Pt2MnMg (Pmmm, no. 47); OFR2; net moment 0.00 μB per atom
TlMoOCl4 (C2, no. 5), +1.5% isotropic strain within the (100) plane; rVV10; net moment 0.14 μB per atom